cubic HfPbO$_{3}$ by r2SCANh, of the electrons alone, at long wavelengths → birefringence 0.000, refractive index 2.381